formula & space group & case & method & remark & result \\
\hline
Nb & No. 229 & freestanding 0.7 nm thick membrane with (110) surface orientation, made, 3 layers of atoms, upper face decorated with ordered oxygen adatoms (6.4 nm⁻²), J ∥ [1-1-1], T = 300 K & DFT-r2SCAN & not checked against measurements & ballistic conductance per unit width 8.49 G₀/nm; Sharvin conductance per unit area 0.934 ×10¹⁵ S/m²; area-normalized ballistic conductance relative to bulk 0.505; conductivity ratio σ/σ_bulk assuming equal, constant relaxation times 0.279; ballistic conductance relative to the clean film along the same crystal direction 0.669 \\
decomposition of Si3H8* to SiH3SiH2* + SiH3* on t-MoSi2(112) with Si termination and a precoverage of 4.0 N(CH3)2/nm² & - & in-plane cell area 1.24 nm² & RPBE//rev-vdW-DF2 & not checked against measurements; an adsorbed state may be short-lived & reaction energy for separately adsorbed reactants and products 0.76 eV \\